Computed values

compound, space group, method, result
orthorhombic CuS2Tm, "Pnma, #62", DFT (r2SCAN), first-neighbor distance r(Cu–S) 2.29 Å; first-neighbor distance r(Tm–S) 2.62 Å
orthorhombic Ca6PtZn5, "Cmmm, #65", DFT (r2SCAN), first-neighbor distance r(Ca–Pt) 3.04 Å; first-neighbor distance r(Ca–Zn) 3.06 Å
cubic Br6Cs2NaU, "Fm-3m, #225", r2SCAN+U, average volume per atom 38.6 Å³/atom
monoclinic titanous fluoride, "C2/c, #15", r2SCAN+U, dE_g/dP 88.5 meV/GPa; computed derivative of the band gap with respect to ln V -0.96 eV; computed direct-gap volume deformation potential aV -2.06 eV; d(log moment)/d(log volume) 0.06; bulk modulus of elasticity 10.8 GPa
trigonal Al2Ga2ScSr, "P-3m1, #164", DFT (r2SCAN), ratio of absorption cross-section to particle volume for a small sphere suspended in water at wavelengths of 400 to 700 nm 17 μm²/μm³; ratio of absorption cross-section to particle volume for a small sphere suspended in water at wavelengths of 700 to 1350 nm 6.7 μm²/μm³
monoclinic S3SeV2, "C2/m, #12", r2SCAN+rVV10, Fermi-level DOS projected onto V 3d orbitals (per eV per V atom) 0.42; Fermi-level DOS projected onto Se 4p orbitals (per eV per Se atom) 0.11; Fermi-level DOS projected onto S 3p orbitals (per eV per S atom) 0.061
orthorhombic NiPt2Sc2Zn, "Ibam, #72", DFT (r2SCAN), hyperbolic window width 0.00 eV; mean interband ε″ (800–2500 nm) 49
monoclinic IrO5V, "C2/c, #15", hybrid DFT (HSE06), computed electronic band gap 1.25 eV
Ba2Rh2Ge, C2/c, DFT (r2SCAN), g(EF) 0.68 per eV per atom
Na6(AsF6)F6, P-1, DFT (r2SCAN), magnetic moment 0.05 Bohr magnetons per atom
orthorhombic MnRb2Se4Zr, "Fddd, #70", r2SCAN+rVV10, electron occupation of the 4p subshell per rubidium atom 6.0; Rb 4p-band center vs. VBM (occupied states) -10.78 eV; electron occupation of the 3d subshell per manganese atom 5.3; Mn 3d-band center vs. VBM (occupied states) -2.65 eV; electron occupation of the 4d subshell per zirconium atom 2.9; electron occupation of the 4p subshell per selenium atom 4.8
rhombohedral KCmS2, "R-3m, #166", r2SCAN+rVV10, total magnetic moment 0.00 μB per formula unit